LaSc2In2Ga (space group I4/mmm, no. 139) by r²SCAN -> ΔEf -0.57 eV per atom
CGe2Pb3Si2 (space group Cm, no. 8) by HSE -> ΔEf 0.57 eV per atom
WAl5 (space group R-3c, no. 167) by GGA-PBEsol -> ΔEf -0.15 eV per atom
Hf2CoCuGe2 (space group P3m1, no. 156) by HSE -> ΔEf -0.55 eV per atom
HfMoS4 (space group C2/c, no. 15) by r2SCAN+rVV10 -> ΔEf -1.25 eV per atom
Zr2TiS3H3Cl3 (space group Cm) by RPA@r2SCAN -> ΔEf -1.38 eV per atom
TaTi2Ru3 (space group P4/mmm, no. 123) by revTPSS (remark: doubtful: it includes the strain energy of another functional's geometry) -> ΔEf -0.63 eV per atom
ZrSc7As4 (space group I-42m, no. 121) by SOGGA -> ΔEf -1.02 eV per atom
Ba4AsSe2I (space group P2/m, no. 10) by MS2 (remark: doubtful: it includes the strain energy of another functional's geometry) -> ΔEf -1.86 eV per atom
Ta4Se3S5 (space group Cm) by HSE06+D3(BJ) -> ΔEf -1.12 eV per atom
antiperovskite Y3AlC by r²SCAN -> ΔEf -0.59 eV per atom
CaHe2SnF6 (space group Fm-3m, no. 225) by r²SCAN -> ΔEf -2.66 eV per atom
BaAlCu2 (space group R3m) by GGA-PBEsol -> ΔEf -0.13 eV per atom
TaIrZn (space group Imm2) by SOGGA (remark: doubtful: it includes the strain energy of another functional's geometry) -> ΔEf -0.32 eV per atom
TiCu2Al2 (space group I4/mmm) by r²SCAN -> ΔEf -0.19 eV per atom
Zr3PtPd2Al3 (space group P-62m, no. 189) by SevenNet-0 (machine-learned potential) -> ΔEf -0.85 eV per atom
β-TaNO (space group P21/c) by LDA -> ΔEf -2.33 eV per atom
CaSnWO6 (space group P312, no. 149) by MS-PBEl -> ΔEf -2.13 eV per atom
BaInGe (space group C2/m) by optB86b-vdW (remark: doubtful: it includes the strain energy of another functional's geometry) -> ΔEf -0.58 eV per atom
MgGeSb2O8 (space group C2/m) by r2SCAN+D3(BJ)-ATM -> ΔEf -1.65 eV per atom
TiMo2SiC4 (space group P3m1, no. 156) by r2SCAN+SOC -> ΔEf 0.08 eV per atom
RhPt2Pd (space group P4/mmm, no. 123) by HSE -> ΔEf -0.03 eV per atom
Ti2ReB2 (space group P4/mbm, no. 127) by rev-vdW-DF2 -> ΔEf -0.85 eV per atom
AuSnAs (space group R3m, no. 160) by PBEsol+D3 -> ΔEf 0.13 eV per atom
MgSc2ZrO6 (space group R3, no. 146) by r²SCAN -> ΔEf -3.60 eV per atom
Mg2HgCd3S3Te3 (space group P31m, no. 157) by r²SCAN -> ΔEf -0.77 eV per atom
CaRhP (space group P63/mmc) by revTPSS (remark: doubtful: it includes the strain energy of another functional's geometry) -> ΔEf -0.88 eV per atom
La3YPd4O10 (space group Pm, no. 6) by WC (remark: doubtful: it includes the strain energy of another functional's geometry) -> ΔEf -2.23 eV per atom
BaSrPdPtH8 (space group Cm, no. 8) by RPA@r2SCAN -> ΔEf -0.47 eV per atom
barium platinate (space group P63mc, no. 186) by SCAN+rVV10 -> ΔEf -1.86 eV per atom
Na2TiTeO6 (space group Fm-3m) by HSE -> ΔEf -1.99 eV per atom
ZnHg3S3Se (space group R3m, no. 160) by GGA-PBEsol -> ΔEf -0.30 eV per atom